{"compound": "Zr2WSiS8", "space_group": "P312, no. 149", "method": "r2SCAN+rVV10", "density [g/cm³]": 4.21, "E_hull (compound itself excluded from the hull) [meV atom⁻¹]": 109, "cohesive energy of the solid [eV/atom]": 5.36, "density of states at the Fermi level [per eV per atom]": 0.05}
{"compound": "Be5P4F10", "space_group": "P-4m2, no. 115", "method": "TASK", "calculated TASK lowest direct band gap minus fundamental band gap [eV]": 0.07}
{"compound": "CsCu2VTe4", "space_group": "C2", "method": "r2SCAN+rVV10", "G [GPa]": 12, "E [GPa]": 31}
{"compound": "BaAl2Sb2O7", "space_group": "R32", "method": "DD-r2SCANH with spin-orbit coupling", "energy by which the lowest direct gap exceeds the band gap with the DD-r2SCANH functional [eV]": 0.39}
{"compound": "Sc4BS3", "space_group": "I4/mmm", "method": "DFT-r2SCAN", "density [g/cm³]": 3.47, "E_hull (compound itself excluded from the hull) [meV atom⁻¹]": 49, "density of states at the Fermi level [per eV per atom]": 0.23}
{"compound": "CoBO3", "space_group": "C2/c, no. 15", "method": "DFT-r2SCAN", "G [GPa]": 194, "E [GPa]": 474}
{"compound": "NaLi2Zr3Se4S2", "space_group": "Fddd, no. 70", "method": "r2SCAN, for the best-conducting or the mean polarisation", "remark": "above a zero of ε1 at 1.59 eV that is too damped to count", "lowest plasmon energy for the most conductive or the average polarisation [eV]": 18.72}
{"compound": "Mg30CoTiO32", "space_group": "P4/mmm, no. 123", "method": "r2SCAN+U", "remark": "the magnetic order is undecided", "net magnetic moment μ [μB per atom]": 0.05}
{"compound": "pseudo-scheelite CsReO4", "method": "r2SCAN+rVV10", "formation energy [eV/atom]": -2.07, "expt.": "formation enthalpy = -1076 kJ/mol (298 K)"}
{"compound": "Nb7HTe2", "space_group": "Imm2, no. 44", "system": "spin-orbit: if heavy", "method": "Eliashberg theory (on r2SCAN's linear response, with PBEsol's spin-orbit correction)", "coherence length ξ of the defect-free superconductor from r2SCAN, with any correction for spin-orbit interaction [nm]": 100, "electron–phonon coupling constant times mean square phonon energy (r2SCAN, including any spin–orbit correction) [meV²]": 358, "thermodynamic critical field μ₀H_c(T = 0 K) [mT]": 33}
{"compound": "AgUS3", "space_group": "R3c, no. 161", "method": "an independent-particle absorption spectrum (r2SCAN, shifted to HSE06's gap)", "calculated energy of the absorption threshold above the fundamental gap [eV]": 0.02, "optical birefringence at 589 nm": 0.191, "refractive index n (λ = 589 nm)": 2.83}
{"compound": "LuCuZnAs2", "space_group": "P3m1, no. 156", "system": "temperature: 900, bands: hse06, carriers: electrons, doping: 19", "method": "perturbation theory (r2SCAN)", "high-frequency dielectric constant ε_∞ used in the AMSET calculation": 16.4}
{"compound": "Mg2Au", "space_group": "P4/nmm, no. 129", "system": "(101)-oriented surface", "method": "DFT-r2SCAN", "work function [eV]": 3.41}
{"compound": "KAuH3", "space_group": "I4/mmm, no. 139", "method": "r2SCAN+rVV10", "bulk modulus B_0 [GPa]": 22}
{"compound": "Cu2Ga4Bi", "space_group": "I4/mmm, no. 139", "method": "DFT-PBEsol", "density [g/cm³]": 8.36, "E_hull (compound itself excluded from the hull) [meV atom⁻¹]": 59, "density of states at the Fermi level [per eV per atom]": 0.30}
{"compound": "La3TaO7", "space_group": "Pnma, no. 62", "system": "temperature: 300", "method": "DFT-r2SCAN", "lattice thermal conductivity along the c axis at 300 K (BTE, r2SCAN) [W/(m·K)]": 1.43}
{"compound": "Rb6K6WO6", "space_group": "R-3, no. 148", "method": "DFT-r2SCAN", "formation energy [eV/atom]": -1.23}
{"compound": "ordered Hf0.5Zr0.5O2", "space_group": "I-4m2, no. 119", "system": "temperature: 300", "method": "Boltzmann equation in the hybrid HSE06", "average lattice thermal conductivity at 300 K from the Boltzmann transport equation (HSE06) [W/(m·K)]": 12.39, "phonon thermal conductivity κ_ph in the direction where it is lowest, from the Boltzmann equation with HSE06 at 300 K [W/(m·K)]": 5.58, "κ_ph anisotropy ratio (max/min, 300 K, HSE06-BTE)": 2.83, "avg. phonon linewidth/frequency (300 K, BTE, HSE06) [%]": 1.64, "off-diagonal share of the lattice thermal conductivity at 300 K in an HSE06 BTE calculation [%]": 4.13}
{"compound": "rutile TaO2", "space_group": "P4_2/mnm, no. 136", "method": "DFT-r2SCAN", "G [GPa]": 115, "E [GPa]": 302}
{"compound": "Ca2Zr3O8", "space_group": "C2/m, no. 12", "method": "r2SCAN0", "net magnetic moment μ [μB per atom]": 0.00}
{"compound": "Hf5Te4", "space_group": "I4/m", "method": "Meep, on r2SCAN", "extinction ratio of the wire-grid polariser at a wavelength of 365 nm [dB]": 22.2, "wire-grid transmittance T at λ = 365 nm [%]": 67}
{"compound": "Hg4ZnAs2Br4", "space_group": "I-4", "method": "DFT-HSE06", "calculated energy gap [eV]": 2.56}
{"compound": "Nb2OTe4Cl10", "space_group": "P-1, no. 2", "method": "HSE06 with spin-orbit coupling where it matters", "CBM effective mass [mₑ]": 1.62}
{"compound": "TlBiTe2", "space_group": "R3m", "system": "temperature: 300, bands: hse06, carriers: holes, doping: 19", "method": "AMSET without the carriers' screening of phonons (r2SCAN's bands fitted to HSE06's, with spin-orbit coupling)", "hole mobility at 300 K (AMSET) [cm² V⁻¹ s⁻¹]": 160, "second-best-axis μ_p at 300 K computed with AMSET [cm² V⁻¹ s⁻¹]": 200, "POP share of the total hole scattering rate at 300 K (pure crystal) [%]": 95, "1/τ_POP (holes, pure crystal, 300 K) [per ps]": 46.5, "hole drift mobility μ computed using AMSET at a carrier density of 10¹⁹ cm⁻³ and 300 K [cm² V⁻¹ s⁻¹]": 121, "AMSET-predicted p-type electrical conductivity at a carrier density of 10¹⁹ cm⁻³ and T = 300 K [S/cm]": 194}
{"compound": "LiMgPtSn", "space_group": "F-43m, no. 216", "method": "DFT-r2SCAN", "bulk modulus B_0 [GPa]": 98}
{"compound": "NiAlGe", "space_group": "F-43m, no. 216", "method": "DFT-r2SCAN", "volume [Å³ per atom]": 14.6}
{"compound": "Sb4O4BrF3", "space_group": "P-1, no. 2", "method": "r2SCAN+rVV10", "bulk modulus B_0 [GPa]": 25}
{"compound": "BaTi2O5", "space_group": "C2, no. 5", "method": "DFT-r2SCAN", "max. k_t² [%]": 4.6, "highest longitudinal piezoelectric charge constant [pC/N]": 9.9, "maximum longitudinal piezoelectric stress coefficient [C m⁻²]": 1.65, "largest thin-film transverse piezoelectric coefficient e31,f [C m⁻²]": 0.66, "highest longitudinal piezoelectric g constant [mV m/N]": 37.7, "maximum piezoelectric energy-harvesting FOM (e31,f)²/(ε_0ε_r) [GPa]": 1.7}
{"compound": "AlZrTe3", "space_group": "R3m, no. 160", "method": "r2SCAN+D4", "bulk modulus B_0 [GPa]": 32}
{"compound": "LiLa2O3", "space_group": "Immm, no. 71", "method": "DFT-r2SCAN", "remark": "the magnetic order is undecided", "maximum atomic magnetic moment μ_max [Bohr magnetons]": 0.05, "μ_0M [T]": 0.08, "magnitude of the spin polarisation P at the Fermi energy [%]": 7}
{"compound": "alpha-cristobalite GeO2", "method": "DFT-r2SCAN", "bulk modulus B_0 [GPa]": 20, "expt.": "GeO2 (rutile structure, P42/mnm): bulk modulus = 257.6 GPa (298 K, adiabatic)"}
{"compound": "Hf4Ti2RhIr5Bi2Sb4", "space_group": "P-4m2", "method": "Meep, on r2SCAN with the gap of HSE06", "extinction ratio of the wire-grid polariser at a wavelength of 365 nm [dB]": 52.8, "wire-grid transmittance T at λ = 365 nm [%]": 56}